Computed values

At the SevenNet-0 (machine-learned potential) level, rhombohedral In2SnTe4 (space group R-3m, no. 166) (remark: doubtful: it includes the strain energy of another functional's geometry) shows an E_form of -0.31 eV per atom. According to vdW-DF, orthorhombic CaO6PbSn2 (space group Amm2, no. 38) has an E_form of -1.79 eV per atom. At the PBE+D3(BJ) level, tetragonal ClFNa2 (space group P4/mmm, no. 123) shows an E_form of -2.26 eV per atom. According to DFT (PBE), trigonal AsCd2I (space group P3m1, no. 156) has an E_form of -0.31 eV per atom.